First-principles data

Crystal	Space group	System	Functional	Energy of a vacancy of O in a face [eV]
Ti3Mn2PbO12	P-421m, No. 113	element: O	r2SCAN+U	0.15
VSi2O6	C2, No. 5	element: O	r2SCAN+U	4.75